First-principles data

cubic Cd3Pd (space group #221); r2SCAN+rVV10; lowest zone-center optical phonon frequency (negative if imaginary): 96.93 cm-1
cubic Ga4Fe (space group #229); r²SCAN (remark: doubtful); density of states within about 0.4 eV of the Fermi energy: 0.704 states/eV per atom
orthorhombic Ni2PdPtFe4 (space group #25), ε_biax = -4.5% in the (100) plane; PET-OMat-S (machine-learned potential); strain energy: 14.21 meV per atom; average in-plane stress (tensile positive): -6.143 GPa
indium monoantimonide-I, ε_biax = +2% in the (111) plane; PBE+D4; lowest zone-center optical phonon frequency (negative if imaginary): 168.6 cm-1
monoclinic SnGeBi2Te5 (space group #8), uniaxial [100] strain of +2.4%; optB88-vdW (remark: doubtful: the gap is so narrow that the bands may be crossed or inverted); calculated band gap Eg: 0.09 eV
tetragonal NbTaY2O8 (space group #115), -1.5% biaxial strain parallel to (100), zero out-of-plane strain; PBEsol; calculated lowest direct band-gap energy E_dir: 2.421 eV
hexagonal Al4Ag (space group #187), ε_biax = +1% in the (11-20) plane; PBEsol; ε⊥ (normal to the (11-20) plane): -1.538 %
orthorhombic NbIr2RuO8 (space group #44); SevenNet-l3i5 (machine-learned potential); V/N: 11.3 Å3/atom
monoclinic PdPt3Ge2Si2 (space group #6), uniaxial [100] strain of -1.6%; r²SCAN; a: 5.604 Å; lattice parameter b: 3.655 Å; c-axis lattice parameter: 6.112 Å; theoretical density: 11.85 g/cc; avg. NN distance rNN: 2.431 Å; shortest bond length from Pd to its first coordination sphere: 2.476 Å
monoclinic Mo4Se4TeS3 (space group #8), uniaxial [100] strain of +2%; GFN1-xTB (tight binding); calculated lowest direct band-gap energy E_dir: 1.151 eV
CuNiAuZn (space group F-43m), on the lattice of PdNiAuZn; r²SCAN; magnetic moment per atom: 0.00 μ_B/atom
monoclinic VNbHf2N4 (space group #12); SevenNet-l3i5 (machine-learned potential) (remark: without LO-TO splitting); maximum zone-center phonon frequency (no LO-TO splitting): 570 cm-1